Calculated properties

Si (elemental silicon), Sb_Si–Ga_Si center / HSE06 / binding energy (positive means attraction) for Ga_Si⁻¹ + Sb_Si⁺¹ -> (Ga_Si-Sb_Si)⁰ 0.64 eV
rutile GeO2 (space group P42/mnm), vacancy of Ge next to interstitial H / r²SCAN (remark: v_Ge–H_i can rearrange into a lower defect; v_Ge(-4) may not be converged; v_Ge can rearrange into a lower defect) / binding energy (positive means attraction) for V_Ge⁻⁴ + Hᵢ⁺¹ -> (V_Ge-Hᵢ)⁻³ 3.47 eV
AlN (aluminium nitride), Zn_Al–Mg_Al center / HSE06 / binding energy (positive means attraction) for E_F at the VBM 0.17 eV / binding energy (positive means attraction) for E_F at midgap -0.62 eV / binding energy (positive means attraction) for E_F at the CBM -0.62 eV / binding energy (positive means attraction) for neutral pair from neutral constituents 0.13 eV
BN (boron nitride) (space group F4̄3m), V_B–S_N center / PBE0 (remark: v_B(-3) may not be converged) / binding energy (positive means attraction) for S_N⁺¹ + V_B⁻³ -> (S_N-V_B)⁻² 4.39 eV
zinc blende SiGe, B_Si–As_Si center, an ordered alloy / HSE06 (remark: As_Si–B_Si(0) can rearrange into a lower defect; B_Si(-1) can rearrange into a lower defect) / binding energy (positive means attraction) for As_Si⁺¹ + B_Si⁻¹ -> (As_Si-B_Si)⁰ 0.33 eV
β-trisilicon tetranitride, Hf_Si–B_Si center / HSE06 (remark: some electrons of B_Si–Hf_Si(-2) may be the host's own) / binding energy (positive means attraction) for B_Si⁻¹ + Hf_Si⁻¹ -> (B_Si-Hf_Si)⁻² -0.05 eV
3C-carborundum, P_Si–B_Si center / r²SCAN / binding energy (positive means attraction) for B_Si⁻¹ + P_Si⁺¹ -> (B_Si-P_Si)⁰ 0.51 eV
HfZrO4 (space group Pc), La on Zr's site next to Y on Hf's site, an ordered alloy / r²SCAN (remark: the host may rearrange around La_Zr–Y_Hf(+1); the host may rearrange around La_Zr(+1)) / binding energy (positive means attraction) for La_Zr⁺¹ + Y_Hf⁰ -> (La_Zr-Y_Hf)⁺¹ 0.38 eV
GaSb (gallium(III) antimonide), Hᵢ–V_Sb center / r²SCAN (remark: v_Sb–H_i(-1) can rearrange into a lower defect; v_Sb–H_i can rearrange into a lower defect; v_Sb can rearrange into a lower defect; the host may rearrange around H_i(-1)) / binding energy (positive means attraction) for V_Sb⁰ + Hᵢ⁻¹ -> (V_Sb-Hᵢ)⁻¹ 1.76 eV
monoclinic HfO2 (space group P21/c), Ba on Hf's site next to S on O's site / PBE0 (remark: the host may rearrange around Ba_Hf(0)) / binding energy (positive means attraction) for Ba_Hf⁰ + S_O⁺² -> (Ba_Hf-S_O)⁺² 3.60 eV
monoclinic gallium sesquioxide, V_Ga–In_Ga center / PBE0 (remark: In_Ga–v_Ga(+1) can rearrange into a lower defect; In_Ga–v_Ga can rearrange into a lower defect; the host may rearrange around In_Ga–v_Ga(+1); v_Ga(+1) can rearrange into a lower defect; the host may rearrange around v_Ga(+1); v_Ga can rearrange into a lower defect) / binding energy (positive means attraction) for In_Ga⁰ + V_Ga⁺¹ -> (In_Ga-V_Ga)⁺¹ -0.91 eV
InGaZnO₄ (indium gallium zinc oxide) (space group P2/m), V_Ga–Si_Ga center, an ordered alloy / HSE06 (remark: Si_Ga–v_Ga can rearrange into a lower defect; v_Ga can rearrange into a lower defect) / binding energy (positive means attraction) for E_F at the CBM 1.44 eV
cubic yttrium sesquioxide (space group Ia3̄), V_Y–Ge_Y center / PBE0 / binding energy (positive means attraction) for Ge_Y⁺¹ + V_Y⁻³ -> (Ge_Y-V_Y)⁻² 1.29 eV
CaF2 (space group Fm-3m), Na on Ca's site next to a vacancy of Ca / PBE0 (remark: the host may rearrange around Na_Ca–v_Ca(0); the host may rearrange around v_Ca(0)) / binding energy (positive means attraction) for Na_Ca⁰ + V_Ca⁰ -> (Na_Ca-V_Ca)⁰ 0.99 eV
C (space group Fd-3m), Sn on C's site next to interstitial C / HSE06 (remark: Sn_C–C_i(-2) may not be converged) / binding energy (positive means attraction) for Sn_C⁰ + Cᵢ⁻² -> (Sn_C-Cᵢ)⁻² 3.34 eV
wurtzite beryllium monoxide (space group P6₃mc), V_O–B_Be center / PBE0 (remark: B_Be–v_O can rearrange into a lower defect) / binding energy (positive means attraction) for B_Be⁺¹ + V_O⁺² -> (B_Be-V_O)⁺³ -1.23 eV / binding energy (positive means attraction) for B_Be⁺¹ + V_O⁰ -> (B_Be-V_O)⁺¹ 0.11 eV / binding energy (positive means attraction) for B_Be⁻¹ + V_O⁰ -> (B_Be-V_O)⁻¹ 1.41 eV